Calculated properties

[r2SCAN+rVV10] Al2CO [P-6m2], (11-20) surface, 8.6 Å film: electron affinity = 2.61 eV
[WC] trigonal HfTa₂C₃ [P3̄m1, no. 164], (101̄0) face, 5.5 Å thick film: density of states within about 0.2 eV of the Fermi level = 0.544 states/eV per atom
[DFT (PBE)] KNbSe2 [P63/mmc], As substituting for Se, under -2% of biaxial strain in the (0001) plane, 1 in 16: lattice constant a = 3.553 Å, lattice constant c = 16.54 Å, mean distance from the doped site to its 3 nearest neighbours = 2.622 Å, change in volume per atom = 0.209 %
[LAK] rhombohedral ordered MgS₀.₅Se₀.₅ [R3m, no. 160], In substituting for Mg (In_Mg) (next to 3 S and 1 Se), 1/14 substitution: net spin moment of the cell = 1 μB, largest spin moment on one atom = 0.275 μB